First-principles data

LAK run on HfWZn4 (F-43m), neutral Zn-on-W antisite, 24-atom cell finished: density of states within about 0.4 eV of the Fermi level = 0.343 states/eV per atom
BEEF-vdW run on Ti23PbAu8 (I-4m2) finished: density of states within about 0.4 eV of the Fermi level = 1.165 states/eV per atom